First-principles data

Q: What does r2SCAN give for the tetragonal Ba2YTaO6 (110) surface?
A: The surface energy is 1.13 J/m².

Task: estimate the r2SCAN result for the Ti3Ni4Ga2 (10-10) surface (P-3m1) (spin-paired calculation).
Answer: surface energy 2.06 J/m²

Q: What does PBEsol give for the BaNbS3 (21-30) surface (P63/mmc)?
A: The surface energy is 0.32 J/m².

Q: What does r²SCAN+rVV10 give for the Ag8NiSn3Te4S8 (021) surface (Cm)?
A: The surface energy is 0.43 J/m².

Task: estimate the r2SCAN result for the (11-2) surface of Ti12Sn3O28(CO4) (C2) (remark: perhaps lowered by a distortion).
Answer: surface energy 0.93 J/m²

Q: What does r2SCAN give for the GdPdPb (20-21) surface (P-62m)?
A: The surface energy is 0.98 J/m².

Q: What does r²SCAN+rVV10 give for the Ga3V(NO2)4(NO3)16 (001) surface (C2) (remark: perhaps lowered by a distortion)?
A: The surface energy is 0.20 J/m².

Task: estimate the r2SCAN result for the Mn3Co4Ge6 (001) surface (Cmm2).
Answer: surface energy 1.27 J/m²

Task: estimate the r2SCAN result for the CuZnGaTe3 (112) surface (Cm).
Answer: surface energy 0.35 J/m²

Task: estimate the r2SCAN result for the Zn2Ta2O7 (010) surface (C2/m) (remark: perhaps lowered by a distortion).
Answer: surface energy 0.75 J/m²

Task: estimate the r2SCAN result for the MoFe2B4 (114) surface (Immm).
Answer: surface energy 2.30 J/m²

Task: estimate the r2SCAN result for the TiPt8 (301) surface (I4/mmm).
Answer: surface energy 1.86 J/m²

Task: estimate the r2SCAN result for the NaBC4N4 (221) surface (Fd-3m).
Answer: surface energy 0.21 J/m²

Task: estimate the r2SCAN result for the Sc3Te (131) surface (Cmcm).
Answer: surface energy 0.98 J/m²

Task: estimate the r²SCAN+rVV10 result for the Ga2AlAsTe3 (100) surface (Cm) (remark: may be polar).
Answer: surface energy 0.57 J/m²

Q: What does r²SCAN+rVV10 give for the RbSH (110) surface (P21/m)?
A: The surface energy is 0.18 J/m².

Q: What does r2SCAN give for the Zr4ZnSi (112) surface (P4/mcc)?
A: The surface energy is 1.88 J/m².

Q: What does PBEsol give for the Sc3Hf5N8 (01-12) surface (R-3m)?
A: The surface energy is 1.61 J/m².

Q: What does r2SCAN give for the HfZrC (31-1) surface (C2/m)?
A: The surface energy is 1.88 J/m².

Q: What does r2SCAN give for the HfRh6SiP3 (10-11) surface (P-6)?
A: The surface energy is 1.73 J/m².

Q: What does r²SCAN+U give for the (111) surface of Cu5O2(PO4)2 (P-1)?
A: The surface energy is 0.64 J/m².

Q: What does r²SCAN+rVV10 give for the ordered In0.25Ga0.75Sb (310) surface (P-43m)?
A: The surface energy is 0.71 J/m².

Task: estimate the r2SCAN result for the TiAlGe (010) surface (Cmcm).
Answer: surface energy 1.10 J/m²

Task: estimate the r2SCAN result for the PbSn3 (211) surface (P-4m2).
Answer: surface energy 0.60 J/m²

Q: What does r2SCAN give for the Y4Ti3SnO14 (11-20) surface (R-3m)?
A: The surface energy is 1.37 J/m².

Task: estimate the r2SCAN result for the SrFe2(P2O7)2 (10-1) surface (P-1) (remark: may be polar).
Answer: surface energy 1.00 J/m²

Task: estimate the r2SCAN result for the Pd5AgP (113) surface (P4/mmm).
Answer: surface energy 1.40 J/m²

Q: What does r2SCAN give for the La16CuO16Se3S8 (10-1) surface (Cm)?
A: The surface energy is 0.63 J/m².

Q: What does PBEsol give for the ThAl3 (30-31) surface (P63/mmc)?
A: The surface energy is 1.40 J/m².

Q: What does r2SCAN give for the ordered Ga0.5Al0.5N (210) surface (Pna21)?
A: The surface energy is 2.20 J/m².

Task: estimate the r2SCAN result for the La2Rh3Al5 (100) surface (Ibam).
Answer: surface energy 1.38 J/m²

Task: estimate the r²SCAN+rVV10 result for the Rb2CdSnTe4 (100) surface (I-42m).
Answer: surface energy 0.30 J/m²